Calculated properties

formula & case & method & remark & E$_{seg}$ relative to a substitutional site in bulk WSi$_2$ (negative if bound) [eV] \\
\hline
Ta_Si substitutional defect at the (112) symmetric [1$\bar{1}$0]-tilt grain boundary in C11b WSi$_2$ & substituting for Si on the boundary plane, one solute atom per 0.82 nm² & DFT-r2SCAN & not checked against measurements; the solute relaxes over 1 Å off that site & -2.39 \\